At the DFT (PBEsol) level, W substituting for Sn in rock-salt SnTe (Fm-3m) (1 in 16) (remark: doubtful: the moment doesn't fit the electron count, so bands are partly filled on this k-mesh) shows a calculated energy separation between the highest filled and lowest empty states of 0.000 eV.

According to r²SCAN+SOC, P on the S site (PS) (site 3 of 6) in Hg2Zn2S3Te (Pm) (on 1 of 12 sublattice sites) has a calculated energy separation between the highest filled and lowest empty states of 0.000 eV.

According to hybrid DFT (HSE06), a neutral missing Sn atom (VSn) (site 2 of 2) in CdSnSe2 (P-1) (cell size N_atoms = 24) has a calculated energy separation between the highest filled and lowest empty states of 0.000 eV.

At the DFT (PBEsol) level, a neutral missing Sc atom (VSc) (site 2 of 2) in LiSc2BiO6 (R3) (cell size N_atoms = 40) shows a calculated energy separation between the highest filled and lowest empty states of 0.698 eV.

According to hybrid DFT (HSE06), Rb on the Ba site (RbBa) in Ba2OsHO6 (Cm) (on 1 of 10 sublattice sites) (remark: not the ground state) has a calculated energy separation between the highest filled and lowest empty states of 1.158 eV, a net spin magnetic moment per cell of 4 μ_B and a maximum local spin moment of 0.452 μ_B.

At the r²SCAN+rVV10 level, Sb substituting for Sn (site 4 of 5) in Sn5Ge3O8 (Pmm2) (1 in 10) shows a calculated energy separation between the highest filled and lowest empty states of 0.000 eV.

According to hybrid DFT (HSE06), As on the S site (AsS) (next to 1 Th) in Cs2BaThS4 (P2/m) (x_As = 25%) has a calculated energy separation between the highest filled and lowest empty states of 0.000 eV.

At the DFT (PBEsol) level, Co on the Mg site (CoMg) in MgCN2 (R-3m) (on 1 of 16 sublattice sites) (remark: doubtful: two programs disagree under PBEsol) shows a calculated energy separation between the highest filled and lowest empty states of 0.360 eV.